First-principles data

| crystal | case | functional | remark | result |
|---|---|---|---|---|
| non-crystalline Al$_{2}$O$_{3}$ with 7.2 F atoms per square nanometre | ligand transfer F* + Al(C2H5)3 → C2H5* + AlF(C2H5)2, which hands C2H5 to a top Al atom (originally bonded to 2 O and 2 F), periodic surface cell, 1.11 nm² in area | rev-vdW-DF2//r²SCAN+rVV10 | not checked against measurements; one patch of a glass that a learned potential made; the surface is metastable, as it has a lower form | adsorption energy before reaction (negative if bound) -1.63 eV; ΔE$_{r}$ from isolated reactants to desorbed products -0.34 eV; reaction energy before product desorption, relative to the separated reactants -1.16 eV; energy to desorb the gaseous product 0.83 eV |
| adsorbate-free m-ZrO$_{2}$(-111) | ligand transfer O* + Htfac → O-H* + tfac* (tfac = trifluoroacetylacetonate), which hands tfac to a top Zr atom (originally bonded to 6 O), periodic surface cell, 1.33 nm² in area | HSE06-D3(BJ)//r²SCAN+rVV10 | not checked against measurements | adsorption energy before reaction (negative if bound) -1.37 eV; energy of reaction, separated reactants to product -2.46 eV; E$_{product}$ − E$_{reactants}$, with the surface in its lowest-energy form found -2.75 eV |